Calculated properties

HgZnSSe (space group R3m), -1.5% biaxial strain in the (0001) plane | PET-OMAD-S (machine-learned potential) (remark: without LO-TO splitting) | ω_max(Γ): 299 cm⁻¹
triclinic AgCuS4O10 (space group P-1, triclinic) | r²SCAN+D3(BJ) (remark: doubtful: it relaxed to a cell whose proportions differ from the given one's by over 8%) | lowest optical phonon frequency at Γ (imaginary shown as negative): 42.87 cm⁻¹